Simulation summary

BeZnSe2 (I-42d) by r²SCAN with spin-orbit coupling → split-off energy of the valence edge in r2SCAN 0.400 eV, spin splitting at the valence edge in r2SCAN 1 meV, Rashba coefficient of the valence edge in r2SCAN 0.07 eV Å, share of the valence edge's spins on one axis in r2SCAN 50 %, overall share of the valence edge's spins on one axis in r2SCAN 50 %
Al4AsP3 (Pm) by r²SCAN with spin-orbit coupling → split-off energy of the valence edge in r2SCAN 0.142 eV, spin splitting at the valence edge in r2SCAN 0.000 meV, Rashba coefficient of the valence edge in r2SCAN 0.07 eV Å, share of the valence edge's spins on one axis in r2SCAN 89 %, overall share of the valence edge's spins on one axis in r2SCAN 82 %
Cu3TaTe4 (P-43m) by r²SCAN with spin-orbit coupling → split-off energy of the valence edge in r2SCAN 0.255 eV, spin splitting at the valence edge in r2SCAN 1 meV, spin splitting at the conduction edge in r2SCAN 47 meV, Rashba coefficient of the conduction edge in r2SCAN 0.48 eV Å, share of the conduction edge's spins on one axis in r2SCAN 50 %
ordered Mg0.5Cd0.5S (F-43m) by r²SCAN with spin-orbit coupling → split-off energy of the valence edge in r2SCAN 0.055 eV, spin splitting at the valence edge in r2SCAN 1 meV, spin splitting at the conduction edge in r2SCAN 0.000 meV, Rashba coefficient of the conduction edge in r2SCAN 0.00 eV Å, valley splitting of the valence edge in r2SCAN 0.000 meV
HfCu3LiSe4 (P-43m) by r²SCAN with spin-orbit coupling → split-off energy of the valence edge in r2SCAN 0.032 eV, spin splitting at the valence edge in r2SCAN 0.000 meV, spin splitting at the conduction edge in r2SCAN 0.000 meV, Rashba coefficient of the conduction edge in r2SCAN 0.00 eV Å, valley splitting of the valence edge in r2SCAN 0.000 meV
TlGa4AsP4 (I-4) by r²SCAN with spin-orbit coupling → split-off energy of the valence edge in r2SCAN 0.174 eV, spin splitting at the valence edge in r2SCAN 0.000 meV, Rashba coefficient of the valence edge in r2SCAN 0.06 eV Å, share of the valence edge's spins on one axis in r2SCAN 50 %, overall share of the valence edge's spins on one axis in r2SCAN 50 %
rock-salt SrTe (Fm-3m) by r²SCAN with spin-orbit coupling → split-off energy of the valence edge in r2SCAN 0.846 eV, spin splitting at the valence edge in r2SCAN 0.000 meV, Rashba coefficient of the valence edge in r2SCAN 0.00 eV Å, spin splitting at the conduction edge in r2SCAN 0.000 meV, Rashba coefficient of the conduction edge in r2SCAN 0.00 eV Å
ordered CuGa0.5Al0.5Se2 (I-4) by r²SCAN with spin-orbit coupling → split-off energy of the valence edge in r2SCAN 0.123 eV, spin splitting at the valence edge in r2SCAN 3 meV, Rashba coefficient of the valence edge in r2SCAN 0.14 eV Å, share of the valence edge's spins on one axis in r2SCAN 50 %, overall share of the valence edge's spins on one axis in r2SCAN 50 %
Mg3Sn2P4Te (P1) by r²SCAN with spin-orbit coupling → split-off energy of the valence edge in r2SCAN 0.193 eV, spin splitting at the valence edge in r2SCAN 0.000 meV, Rashba coefficient of the valence edge in r2SCAN 0.05 eV Å, spin splitting at the conduction edge in r2SCAN 2 meV, Rashba coefficient of the conduction edge in r2SCAN 0.18 eV Å
IrTiP (F-43m) by r²SCAN with spin-orbit coupling → split-off energy of the valence edge in r2SCAN 0.603 eV, spin splitting at the valence edge in r2SCAN 1 meV, spin splitting at the conduction edge in r2SCAN 0.000 meV, Rashba coefficient of the conduction edge in r2SCAN 0.01 eV Å, valley splitting of the valence edge in r2SCAN 0.000 meV
YCa3Sb3 (C2) by r²SCAN with spin-orbit coupling → split-off energy of the valence edge in r2SCAN 0.587 eV, spin splitting at the valence edge in r2SCAN 11 meV, Rashba coefficient of the valence edge in r2SCAN 0.43 eV Å, share of the valence edge's spins on one axis in r2SCAN 95 %, overall share of the valence edge's spins on one axis in r2SCAN 84 %
NiK2Cl6 (Fm-3m) by r²SCAN with spin-orbit coupling → split-off energy of the valence edge in r2SCAN 0.070 eV, spin splitting at the valence edge in r2SCAN 0.000 meV, Rashba coefficient of the valence edge in r2SCAN 0.00 eV Å, spin splitting at the conduction edge in r2SCAN 0.000 meV, Rashba coefficient of the conduction edge in r2SCAN 0.00 eV Å